formula, space group, theory, remark, highest zone-center phonon frequency [cm-1]
TiNbAl4 intermetallic, #216, DFT (r2SCAN), without LO-TO splitting, 571